First-principles data

SrLaCu [Cmcm] by r2SCAN -> formation energy -0.07 eV/atom
CaCdSn2O6 [Imm2] by PBEsol -> formation energy -1.88 eV/atom
Zr4Ta4AgAu3 [I4mm] by rVV10 (remark: doubtful: it includes the strain energy of another functional's geometry) -> formation energy -0.24 eV/atom
PdPtAg10 [C2/m] by MS2 (remark: doubtful: it includes the strain energy of another functional's geometry) -> formation energy -0.01 eV/atom